First-principles data

[r2SCAN meta-GGA] tetragonal LaAu2GaSn (101) surface (P4/nmm, #129), top layer a half-occupied layer of La, then AuGa: change in distance of the outermost La atoms from the slab midplane on relaxation = -0.30 angstrom
[r2SCAN meta-GGA] orthorhombic Y2BiWO8 (010) surface (Cmmm, #65), top layer 2 O, then Y2BiWO4: change in distance of the outermost O atoms from the slab midplane on relaxation = 0.01 angstrom
[r2SCAN meta-GGA] tetragonal La3Si6N11 (110) surface (P4bm, #100), top layer a half-occupied layer of La, then 2 N: change in distance of the outermost La atoms from the slab midplane on relaxation = -0.22 angstrom
[r2SCAN meta-GGA] hexagonal GdZnTl (10-10) surface (P63/mmc, #194), top layer ZnTl, then 2 Gd: change in distance of the outermost Zn atoms from the slab midplane on relaxation = 0.07 angstrom, change in distance of the outermost Tl atoms from the slab midplane on relaxation = 0.20 angstrom
[r2SCAN meta-GGA] Sc3IrC4 (Immm), (112) surface, ending in C over Sc: change in distance of the outermost C atoms from the slab midplane on relaxation = -0.40 angstrom
[r2SCAN+rVV10] triclinic Cs4MnAs2S8 (001) surface (P-1, #2), top layer Cs, then MnS: change in distance of the outermost Cs atoms from the slab midplane on relaxation = -0.13 angstrom
[r2SCAN+U] MnVSbO6 (Pbcn), (010) surface, ending in 2 O over Mn: change in distance of the outermost O atoms from the slab midplane on relaxation = 0.01 angstrom
[r2SCAN meta-GGA] double perovskite Cs2NaInF6 (100) surface, top layer a half-occupied layer of Cs, then F: change in distance of the outermost Cs atoms from the slab midplane on relaxation = -0.09 angstrom
[r2SCAN meta-GGA] monoclinic La4Mg7Ge6 (001) surface (C2/m, #12), top layer a half-occupied layer of Mg, then LaMg: change in distance of the outermost Mg atoms from the slab midplane on relaxation = -0.39 angstrom
[r2SCAN+rVV10] NaCl-type mercuric telluride (110) surface, top layer HgTe, then HgTe: change in distance of the outermost Hg atoms from the slab midplane on relaxation = -0.17 angstrom, change in distance of the outermost Te atoms from the slab midplane on relaxation = 0.01 angstrom
[r2SCAN+rVV10] monoclinic LiBH4·H2O (001) surface (P21/c, #14), top layer O, then H: change in distance of the outermost O atoms from the slab midplane on relaxation = 0.03 angstrom
[r2SCAN+rVV10] orthorhombic Ba2ScInS5 (010) surface (Cmc21, #36), top layer S, then InS: change in distance of the outermost S atoms from the slab midplane on relaxation = -0.03 angstrom
[r2SCAN meta-GGA] monoclinic TiNbO4 (010) surface (Cm, #8), top layer O, then 2 O: change in distance of the outermost O atoms from the slab midplane on relaxation = -0.15 angstrom
[r2SCAN meta-GGA] hexagonal gadolinium trihydride (GdH3) (P63/mmc, #194), (10-10) surface, top layer a half-occupied layer of H, then GdH2: change in distance of the outermost H atoms from the slab midplane on relaxation = 0.03 angstrom
[r2SCAN meta-GGA] Zr8Co2N (C2/m), (001) surface, ending in Zr over Zr and Co: change in distance of the outermost Zr atoms from the slab midplane on relaxation = -0.14 angstrom
[r2SCAN+rVV10] monoclinic Ca6Te5Se (10-1) surface (C2/m, #12), top layer Ca, then Ca4Te5Se: change in distance of the outermost Ca atoms from the slab midplane on relaxation = -0.16 angstrom